When Sr₄CuFe₃O₁₂ [No. 229] is calculated with r²SCAN, the largest atomic magnetic moment is 2.80 μ_B, the saturation magnetic polarisation Js is 0.49 T, the unsigned degree of spin polarisation at EF is 9 % and the magnetic energy difference ΔE = E_other − EFM (lowest-energy other order) is 33 meV per magnetic atom. When the Pb₂(BF₄)F₃(011) surface [No. 2] is calculated with r²SCAN+rVV10, the surface energy is 0.33 J m⁻². We ran r²SCAN on Ti₂WZn [No. 225] and found that its E_form is -0.08 eV per atom. When NaCaHO [Pm] is calculated with r²SCAN, the density is 2.41 g/cm^3, the signed distance to the hull of all other phases (positive above) is 22 meV per atom and the cohesive energy (E_coh) is 3.81 eV per atom. We ran r²SCAN on the IrTa₇Nb₇ReO₄₀(010) surface [No. 8] and found that its ionisation energy is 7.33 eV. We ran r²SCAN on the TaNb₄C₅(105) surface [No. 71] and found that its surface energy is 1.60 J m⁻². We ran r²SCAN on BaSc₃₅As₂₅S₁₀ [No. 47] and found that its surface energy of the most stable facet and termination is 0.46 J m⁻² and its Φ (lowest-energy face, lowest-energy termination) is 1.28 eV. We ran r²SCAN on SrY₄Si₃O₁₃ [No. 173] and found that its self-trapped hole (STH) binding energy is 1.10 eV and its hole polaron level above the VBM is 2.55 eV. When Cs₃SeS₄ [No. 5] is calculated with r²SCAN+rVV10, the E_form is -0.92 eV per atom. When Al₈P₂S₉ [No. 5] is calculated with HSE06, the theoretical bandgap is 2.76 eV. We ran r²SCAN on Y₂Co₃Ga [No. 166] and found that its largest atomic magnetic moment is 1.74 μ_B, its saturation magnetic polarisation Js is 0.45 T, its unsigned degree of spin polarisation at EF is 26 % and its magnetic energy difference ΔE = E_other − EFM (lowest-energy other order) is 14 meV per magnetic atom. We ran r²SCAN+rVV10, against HSE06's band edges on a Te monovacancy in YSiTe₃ [No. 148] and found that its donor energy level below the bottom of the conduction band is 0.98 eV and its depth ΔE of the deepest defect level from the closer of Ec and Ev is 0.62 eV. When Na₄Pt₄Cu₃Ag [No. 12] is calculated with r²SCAN, the E_form is -0.23 eV per atom. When WPtAg [No. 166] is calculated with r²SCAN, the E_form is 0.01 eV per atom. When Y8ThC2N4F6 [C2/m] is calculated with r²SCAN, the B0 is 131 GPa. When Sr₄Al₂Sb₂Se₃ [No. 166] is calculated with HSE06, the theoretical minimum direct energy gap is 1.68 eV and the theoretical band gap with SOC is 1.09 eV. We ran r²SCAN+rVV10 on magnesite (MgCO₃) [No. 167] and found that its density is 3.05 g/cm^3, its signed distance to the hull of all other phases (positive above) is -178 meV per atom and its cohesive energy (E_coh) is 5.87 eV per atom. Experimentally, it has a density of 3.009 g/cm³ (calcite type, 298 K, X-ray density) and a cohesive energy of 2707.7 kJ/mol, or 5.6127 eV per atom (enthalpy of atomisation at 298 K). We ran r²SCAN+D4 on ScGeTe3 [R-3] and found that its B0 is 24 GPa. We ran r²SCAN on Nb3N5 [Cmcm] and found that its modulus of elasticity in shear is 94 GPa and its Young's modulus (Y) is 248 GPa. We ran r²SCAN+rVV10 on the Ta₂WMo₂O₁₄(0001) surface [No. 166] and found that its surface energy is 0.27 J m⁻². When Sr₃MgZnAs₂Se₂ [No. 160] is calculated with r²SCAN+rVV10, the theoretical bandgap is 1.44 eV. We ran r²SCAN on Rb₂Ba₃Mo₃Re₂O₂₀ [No. 88] and found that its E_form is -2.46 eV per atom. When Al3AsSe3 [Cmc21] is calculated with r²SCAN+rVV10, the net spin moment is 0.00 μB/atom. We ran HSE06+D3 on AlGeSe₃ [No. 148] and found that its theoretical bandgap is 2.23 eV. We ran r²SCAN on MnRuRh₂GaSi [No. 156] and found that its largest atomic magnetic moment is 3.81 μ_B, its saturation magnetic polarisation Js is 0.00 T, its unsigned degree of spin polarisation at EF is 0.00 % and its magnetic energy difference ΔE = E_other − EFM (lowest-energy other order) is -9 meV per magnetic atom. When Rb₃Zr₂I₇ [No. 15] is calculated with r²SCAN+rVV10, the density is 4.60 g/cm^3, the signed distance to the hull of all other phases (positive above) is 36 meV per atom and the cohesive energy (E_coh) is 3.40 eV per atom. We ran r²SCAN+rVV10 on InSbO₂F₄ [No. 14] and found that its modulus of elasticity in shear is 43 GPa and its Young's modulus (Y) is 103 GPa. When the (111) surface of LaAl3 [Cmcm] is calculated with r²SCAN, the surface energy is 1.07 J m⁻². We ran HSE06 on RbZn₂VMoO₈ [No. 146] and found that its theoretical bandgap is 4.74 eV. When BiRh2Te3 [P-3m1] is calculated with r²SCAN+D4, the modulus of elasticity in shear is 28 GPa and the Young's modulus (Y) is 73 GPa. We ran r²SCAN+rVV10 on MgSc₂HfTe₆ [No. 141] and found that its surface tellurium vacancy formation energy is 2.88 eV. We ran r²SCAN on RaBe₂As₂ [No. 139] and found that its net spin moment is 0.00 μB/atom.